Simulation summary

HSE06 predicts that CMo2 (P-3m1, no. 164) (+1.5% biaxial strain in the (10-10) plane) has a theoretical band gap of 0.00 eV. Experimentally, unstrained CMo2 (hexagonal, L'3 type, P63/mmc) has a band gap of 0 eV (a metal, no gap). HSE06 gives Cs2TlGaSe6 (Cm, no. 8) a volume per atom of 35.9 Å³ per atom. HSE06 gives BeZn3Se4 (P3m1, no. 156) a theoretical smallest valence-to-conduction band gap at the same k-point of 2.851 eV. HISS predicts that RuB2 (Pmmn) (+0.75% shear strain between [001] and [100]) has a lowest zone-center optical phonon frequency (negative if imaginary) of 166.9 1/cm. HSE06 predicts that PbSnZn2Te4 (C2/m, no. 12) has a bulk modulus B0 of 49 GPa. DD-RSH-CAM predicts that KF (Fm-3m, no. 225) (-0.8% biaxial strain in the (111) plane) has a theoretical smallest valence-to-conduction band gap at the same k-point of 12.52 eV. Experimentally, unstrained KF (NaCl structure, Fm-3m) has a band gap of 11.0 eV (approximate value). PBEsol gives Mg2YPd3 (P4/mmm, no. 123) a lowest zone-center optical phonon frequency (negative if imaginary) of 79.57 1/cm, a phonon-induced electrical resistivity parallel to the basal plane at 300 K of 10.78 micro-ohm cm, a ρc (phonon-limited, 300 K) of 8.667 micro-ohm cm, an electron-phonon coupling constant λ of 0.316 and a mean free path of electrons at 300 K of 12.23 nm. MACE-MPA-0 (machine-learned potential) gives KBaSc2O6 (P4/mmm, no. 123) (remark: without LO-TO splitting) a highest Γ-point phonon frequency of 533 1/cm. r2SCAN predicts that Mg4SnSe2Te3 (R3m, no. 160) has a volume per atom of 25.2 Å³ per atom. MGGAC predicts that KLuSe2 (P-3m1, no. 164) (-1% biaxial strain in the (10-10) plane) has a theoretical band gap of 2.78 eV. LDA predicts that NiAuSn (I4/mmm) (-0.75% uniaxial strain along [100]) has an average DOS within approximately ±0.2 eV of the Fermi level of 0.651 states/eV per atom, an E_strain of 0.318 meV/atom and a uniaxial stress (tension positive) of -0.766 GPa. HSE06 gives GeB2Se4 (I422, no. 97) a theoretical band gap of 1.74 eV. LDA predicts that CaAuAs (Amm2, no. 38) has an average DOS within approximately ±0.4 eV of the Fermi level of 0.264 states/eV per atom. r2SCAN gives WRh6Sn (P4/mmm, no. 123) an average DOS within approximately ±0.2 eV of the Fermi level of 0.572 states/eV per atom. PBEsol predicts that Ta4Nb2C3 (P3m1, no. 156) has an elastic stiffness constant C33 of 496.1 GPa, an elastic stiffness constant C44 of 119.2 GPa, a Hill-averaged Poisson ratio of 0.276, a polycrystalline longitudinal elastic wave velocity vl of 5.890 km s⁻¹, a speed of sound (shear waves, polycrystal) of 3.279 km s⁻¹ and an elastic-constant Debye temperature TD of 454.5 K. PBEsol gives Pd3Ni3CuAu2In3 (P-1, no. 2) a Hill-averaged shear modulus GH of 61.61 GPa, an E_Hill of 164.6 GPa, a highest phonon frequency at q = 0 for the cell used in the calculation of 222.3 1/cm, a mixing energy relative to PdNiAuIn and PdNiCuIn in the Pmmm structure of 7.880 meV/atom, a Hill-averaged Poisson ratio of 0.336 and a polycrystalline longitudinal elastic wave velocity vl of 4.536 km s⁻¹. r2SCAN predicts that InAlPSb (Pmc21) has a hole effective mass (harmonic mean over directions) of 0.225 m_e and a highest phonon frequency at q = 0 for the cell used in the calculation of 424.7 1/cm. PBEsol gives AgCo2BO4 (I-42m, no. 121) (remark: not the ground state) a Hill-averaged shear modulus GH of 41.69 GPa, an E_Hill of 115.8 GPa, an elastic stiffness constant C11 of 228.1 GPa, an elastic stiffness constant C12 of 170.6 GPa, an elastic stiffness constant C13 of 152.5 GPa and an elastic stiffness constant C33 of 184.4 GPa. r2SCAN predicts that hexagonal La2O3 (P-3m1) has a lattice parameter a of 3.935 Å, a c-axis lattice parameter of 6.126 Å, a crystal density of 6.585 g cm⁻³, an avg. NN distance rNN of 2.438 Å and a minimum distance from La to any other atom of 2.366 Å. Experimentally, La2O3 (P-3m1) has a = 3.937, c = 6.13 Å (hexagonal) and a density of 6.58 g/cm³. HSE06 gives Li2CuNi5 (I4/mmm, no. 139) a net magnetization of 0.51 μB/atom. SCAN+rVV10 gives KHClI (Pm, no. 6) (at 2 GPa) a volume per atom of 26.6 Å³ per atom. rVV10 predicts that KPd2P2 (I4/mmm, no. 139) has a volume per atom of 21.5 Å³ per atom. r2SCAN+rVV10 gives PbHgS2 (Pmn21, no. 31) (at 1 GPa) a theoretical band gap of 0.17 eV. r2SCAN predicts that WCuAl2 (I4/mmm, no. 139) has a crystal density of 8.825 g cm⁻³, an avg. NN distance rNN of 2.668 Å, a lattice parameter a of 3.773 Å, a c-axis lattice parameter of 7.968 Å and an average nearest-neighbor distance at the 12-coordinate Cu site of 2.718 Å.